SG4 predicts that NbSnS2Se2 [P-3m1] (-1.2% biaxial strain in the (0001) plane) has a density of states within about 0.2 eV of the Fermi level of 0.359 states/eV per atom.
DFT-LDA predicts that BaCa2Zn2 [Cmmm] has a density of states within about 0.2 eV of the Fermi level of 0.979 states/eV per atom.
SCC-DFTB (tight binding) gives C [Fd-3m] (-2.4% biaxial strain in the (110) plane) an energy relative to the unstrained cell of 31.29 meV/atom and a mean in-plane stress, positive in tension of -39.07 GPa.
DSH gives PbMg3SeTe3 [P3m1] (lattice parameters set to HgMg3SeTe3 values) a theoretical band gap of 2.29 eV.
SevenNet-0 (machine-learned potential) gives Sr2ScTaO6 [P4/mmm] a volume of 13.6 Å³ per atom.
rVV10 gives Zr2TaSe4Te2 [C2/m] (remark: doubtful) a density of states within about 0.2 eV of the Fermi level of 0.441 states/eV per atom.
PET-MAD-S 1.6 (machine-learned potential) predicts that Si3Ge2Sn [I-4m2] has an elastic constant C44 of 49.82 GPa, a Poisson's ratio (Hill average) of 0.259, a Vickers hardness (empirical estimate) of 6.152 GPa, a longitudinal speed of sound in a polycrystal of 5.487 km/s, a transverse speed of sound in a polycrystal of 3.130 km/s and an elastic Debye temperature of 363.2 K.
BLYP predicts that NaAgMgSnS4 [I-4] has a volume of 27.2 Å³ per atom.
PET-OMat-S (machine-learned potential) predicts that Sn4SSeTe2 [R3m] (under biaxial strain of +2.4% in the (11-20) plane) (remark: doubtful: the cells may differ in a second way, such as a distortion that only some of them made, so their differences needn't come from the stated change; without LO-TO splitting) has a highest zone-center phonon frequency of 188 cm⁻¹.
DFT (PBEsol) gives Zn2ScPd2 [C2/m] (remark: without LO-TO splitting) a highest zone-center phonon frequency of 233 cm⁻¹.
vdW-DF3-opt1 gives MoGeSi [P-62m] a density of states within about 0.2 eV of the Fermi level of 0.645 states/eV per atom.
r2SCAN meta-GGA gives K4Pd2S5O [Cm] a mean electron effective mass of 3.22 electron masses.
r2SCAN meta-GGA gives CdGe2O5 [C2/c] a formation energy of -1.70 eV per atom.
r2SCAN meta-GGA gives CoPdP [P4/nmm] a density of states within about 0.2 eV of the Fermi level of 0.251 states/eV per atom, a Drude plasma energy (mean over directions) of 2.527 eV, a Drude plasma energy (in the basal plane) of 2.504 eV, a Drude plasma energy (along c) of 2.571 eV, a resistivity times mean free path, ρλ (mean over directions) of 33.00 10⁻¹⁶ Ω m² and a resistivity times mean free path, ρλ (in the basal plane) of 32.71 10⁻¹⁶ Ω m².
LDA (VWN) gives CuIn2AsTe2 [I-4m2] a theoretical band gap of 0.00 eV.
optB88-vdW predicts that Hf2TaSe3Te3 [P3m1] (under biaxial strain of -4.5% in the (0001) plane) has a volume of 25.7 Å³ per atom.
r²SCAN-L predicts that Pb2SnS2Te [P-3m1] (at 2 GPa) has a volume of 27.6 Å³ per atom.
r2SCAN meta-GGA predicts that BAl2P3 [Immm] has a density of states within about 0.2 eV of the Fermi level of 0.348 states/eV per atom.
r2SCAN meta-GGA gives wurtzite ZnO [P63mc] (+1.6% biaxial strain in the (11-20) plane) a theoretical smallest direct gap of 1.138 eV. In experiments on unstrained ZnO (wurtzite, P63mc), the band gap is 3.37 eV (bulk).
DFT (PBEsol) predicts that Fr2WOCl5 [I4mm] has a theoretical band gap of 0.00 eV.
PBE0-1/3 predicts that Li2GeSSe2 [Cmc21] has a lowest optical phonon at the zone centre (negative if imaginary) of 58.20 cm⁻¹.
r2SCAN meta-GGA predicts that BaNi2Ge2O7 [I4/mmm] (remark: not the ground state) has a lowest optical phonon at the zone centre (negative if imaginary) of 55.15 cm⁻¹.
DFT (PBEsol) gives YHfN2 [R-3m] a density of states within about 0.2 eV of the Fermi level of 0.217 states/eV per atom, a mean Fermi velocity of 8.965 10⁵ m/s, a shear modulus (Hill average) of 164.6 GPa, a Young's modulus (Hill average) of 397.1 GPa, an elastic constant C11 of 434.2 GPa and an elastic constant C12 of 108.8 GPa.
r2SCAN meta-GGA predicts that Sr2AlTaO6 [I4/m] has a lowest optical phonon at the zone centre (negative if imaginary) of 46.73 cm⁻¹, a mean electronic relative permittivity of 4.016, a long-wavelength refractive index (mean over directions) of 2.004 and a birefringence (extraordinary less ordinary index) of 0.000.